BaMgS2 in R-3m by PW91 → hole mass (harmonic mean over directions) 0.464 m_e
In3B5N8 in Pmm2, no. 25 by rev-vdW-DF2 (remark: doubtful) → hole mass (harmonic mean over directions) 0.323 m_e
HfPtS4 in P2/m, no. 10, ε_biax = +1.5% in the (100) plane, all other strains zero by r2SCAN+D3(BJ) → hole mass (harmonic mean over directions) 0.763 m_e, energy relative to the unstrained cell 4.612 meV/atom, mean in-plane stress, positive in tension 2.467 GPa
InGa3Se3S in P3m1, at 3 GPa by GLLB-SC → hole mass (harmonic mean over directions) 0.270 m_e
ordered Ca0.5Ba0.5HfO3 in Amm2, no. 38, at the lattice parameters of CaPbHf2O6 by r²SCAN (remark: doubtful) → hole mass (harmonic mean over directions) 1.451 m_e
ZnCd2WN4 in Pc, +1.5% biaxial strain in the (001) plane by r²SCAN → hole mass (harmonic mean over directions) 1.265 m_e, energy relative to the unstrained cell 3.739 meV/atom, mean in-plane stress, positive in tension 2.889 GPa
ordered Ga0.4Al0.6As in R3m, no. 160, at the lattice parameters of In2Al3As5 by GGA-PBE (remark: doubtful: the gap is so narrow that the bands may be inverted) → hole mass (harmonic mean over directions) 0.053 m_e
Mg2ZnO3 in Immm, no. 71 by GGA-PBEsol (remark: doubtful) → hole mass (harmonic mean over directions) 2.342 m_e
Bi2Al4O9 in Pbam, +2% uniaxial strain along [010] by r²SCAN → hole mass (harmonic mean over directions) 1.893 m_e, energy relative to the unstrained cell 2.421 meV/atom, uniaxial stress, positive in tension 3.260 GPa
LiF in Fm-3m, at 20 GPa by r²SCAN (remark: doubtful) → hole mass (harmonic mean over directions) 2.178 m_e
ordered Sc0.4In0.2Ga0.4N in R-3m, no. 166, at the lattice parameters of Sc2InAl2N5 by GGA-PBEsol (remark: doubtful) → hole mass (harmonic mean over directions) 0.466 m_e
ordered Ti0.5Zr0.5O2 in R-3m, no. 166, under 3 GPa by LAK → hole mass (harmonic mean over directions) 0.660 m_e